First-principles data

formula, symmetry, system, method, minimum optical phonon frequency ω_min at the Γ point (imaginary modes negative) [cm^-1]
cubic Be4Te3O, P-43m, -, DFT (PBEsol), 98.31
rhombohedral CuAlTe2, R3m, +3% uniaxial strain along [1-100], r2SCAN meta-GGA, 42.25
rhombohedral TaZrCrMo3, R3m, -, r2SCAN meta-GGA, 129.9
tetragonal BaAg2SiSe4, I-42m, +1.5% biaxial strain in the (001) plane, HSE06 hybrid DFT, 14.03